DFT results

hydroxylated m-ZrO2(-111) slab with 4.5 bridge-bonded OH per nm² of surface, surface Zr atom (bonded to 6 O, and to N of the adsorbate; 1.6 Å below the adsorbate-free surface's top heavy atom) beside intact adsorbed imidazole, adsorbate coverage of 0.75 per nm² by HSE06 ΔSCF on r2SCAN+rVV10 geometries (remark: its lab check passed, but had no case like this; less sure for a transition metal in a compound) => Zr 3d5/2 CLS relative to the substrate component -0.29 eV